Computed values

With LAK, we obtain for PdGd (Cmcm, orthorhombic) a density of states within about 0.2 eV of the Fermi level of 0.570 states/eV per atom, a mean Fermi velocity of 4.885 10⁵ m/s, a spin polarisation near the Fermi level of 10.07 % and a largest spin moment on one atom of 6.884 μB.
Calculations on YTe (P-6m2) (+2.25% biaxial strain in the (0001) plane, other dimensions held) with PBEsol yield a density of states within about 0.2 eV of the Fermi level of 1.393 states/eV per atom and a mean Fermi velocity of 2.618 10⁵ m/s.
With PBE, we obtain for CsCl-type MgPd (Pm-3m) a density of states within about 0.2 eV of the Fermi level of 0.429 states/eV per atom, a Drude plasma energy (mean over directions) of 7.501 eV and a resistivity times mean free path, ρλ (mean over directions) of 8.224 10⁻¹⁶ Ω m².
Calculations on BaTi2HfO6 (P4/mmm) with AM05 yield a density of states within about 0.2 eV of the Fermi level of 0.456 states/eV per atom.
With MS2, we obtain for VMoGeSi3 (Amm2) a density of states within about 0.2 eV of the Fermi level of 0.360 states/eV per atom.
Calculations on SnCu2Ag (Amm2, orthorhombic) ((100) in-plane biaxial strain of -1.5%) with PBEsol yield a density of states within about 0.2 eV of the Fermi level of 0.263 states/eV per atom and an energy relative to the unstrained cell of 3.583 meV/atom.
With RPBE, we obtain for CaCu5 (P6/mmm) (on the lattice of CaZn5) a density of states within about 0.2 eV of the Fermi level of 0.425 states/eV per atom.
Calculations on W3Ta2N5 (P-6m2, hexagonal) (constrained to the V2W3N5 lattice) with rSCAN yield a density of states within about 0.2 eV of the Fermi level of 0.300 states/eV per atom.